First-principles data

r2SCAN meta-GGA gives the (111) face of Fe₈Si [I4/mmm] a specific surface energy of 2.4 J/m^2. r2SCAN+rVV10 predicts that Ge₅Te₄Se [I4/mmm] has a net spin moment of 0.0 μB/atom.